K₂RuCl₆ (potassium ruthenium chloride) in #164 by DFT-PBEsol (remark: doubtful: two programs disagree under PBEsol) → maximum atom-resolved spin moment 1.351 Bohr magnetons
BaMoV₂O₈ (barium molybdenum vanadium oxide) in #164 by DFT-r2SCAN → maximum atom-resolved spin moment 1.387 Bohr magnetons
KTiSe₂ (potassium titanium selenide) in #15 by LAK → maximum atom-resolved spin moment 0.886 Bohr magnetons
Cs₂IrBr₅ (cesium iridium bromide) in #123 by DFT (LDA) (remark: doubtful) → maximum atom-resolved spin moment 0.000 Bohr magnetons
BiCrF₆ (bismuth chromium fluoride) in #148 by TASK → maximum atom-resolved spin moment 3.020 Bohr magnetons
ordered Hf₂Fe₂CuRhAl₀.₅In₁.₅ in #42, biaxially strained by +1% in the (001) plane by DFT-PBEsol (remark: doubtful) → maximum atom-resolved spin moment 1.192 Bohr magnetons
RbCuMnTe₂ (rubidium copper manganese telluride) in #119 by DFT-PBEsol → maximum atom-resolved spin moment 4.074 Bohr magnetons
CsGdCdSe3 in Cmcm by DFT-HSE06 → maximum atom-resolved spin moment 7.007 Bohr magnetons